Computed values

Pd6FeCoAg4 (I4/mmm) by r²SCAN+rVV10 (remark: not the ground state) → density of states within about 0.4 eV of the Fermi energy 0.488 states/eV per atom, degree of spin polarisation around EF -38.59 %, highest spin moment of any atom 3.470 Bohr magnetons
Be2CdSSe2 (#36) by PBE0 → Debye temperature from elastic constants 362.6 K
NaSc2BiO6 (R3) by SevenNet-0 (machine-learned potential) → cell volume per atom 13.2 Å³ per atom
CdSn4Te5 (#79) by r²SCAN (remark: without LO-TO splitting) → highest optical phonon frequency at Γ 106 cm-1
TiIrCoAl (#216) by SCAN → formation energy from the elements -1.07 eV/atom
CsAcOSe (#160) by r²SCAN → hole effective mass mh* harmonically averaged over directions 1.064 m0
Ta4Cr3 (#139) by MS-PBEl → cell volume per atom 15.0 Å³ per atom
ordered GaAs0.25Sb0.75 (#38), with the lattice vectors of In4AsSb3 by HSE06 → calculated energy band gap 0.00 eV; vs lab value: unstrained GaAs0.25Sb0.75 (alloy, F-43m): band gap = 0.68 eV (polycrystal, 300 K, optical)
VSiGe (#153) by HSE06 → calculated energy band gap 0.00 eV
WNbGeSi3 (#8) by r²SCAN → resistivity ρ at 300 K 15.6 micro-ohm cm
CaSr3S4 (P4/mmm), +3% biaxial strain in the (100) plane by r²SCAN+D3(BJ)-ATM → elastic strain energy 16.02 meV/atom, average of the two in-plane principal stresses (tension taken as positive) 3.139 GPa
trigonal Se (#152) by MACE-MPA-0+D3(BJ) (machine-learned potential) → lowest Γ-point phonon frequency excluding acoustic modes (imaginary reported as negative) 84.13 cm-1
TaO (#166), P = 4 GPa by HISS → density of states within about 0.2 eV of the Fermi energy 0.339 states/eV per atom, average Fermi velocity 9.837 10⁵ m/s
K2MgPbTe4 (#121) by WC → cell volume per atom 33.0 Å³ per atom
RbKNaF3 (Imm2) by r²SCAN (remark: doubtful: the cell and its end members may not have kept one structure) → ΔE_mix vs. Immm RbNa2F3 and Immm RbK2F3 26.52 meV/atom
Be2Zn2Se3Te (#160) by PBEsol → calculated energy band gap 0.95 eV